Calculated properties

Crystal	Method	Nearest-neighbor Ru distance at the lowest-energy site [Å]	Vertical adatom height in the most favourable adsorption site, referenced to the clean surface's outermost atom [Å]	q$_{Bader}$ at the most stable adsorption site [e]	abs(μ$_{spin}$) on the adatom (Hirshfeld, lowest site) [μ_B]	E$_{hcp}$ − E$_{fcc}$ [eV]
a single Mo adatom on Ru(0001) under 3% of biaxial tension	r²SCAN+rVV10	2.34	1.62	0.50	0.01	-0.482